With r2SCAN, we obtain for Zn substituting for Si at the (011) twin boundary in C54 TiSi2 (0.88 solute atoms per nm², with a the shortest axis and c the longest) (remark: not checked against measurements) a segregation energy relative to the equivalent site in bulk TiSi₂ (negative if bound), most stable site of -0.19 eV.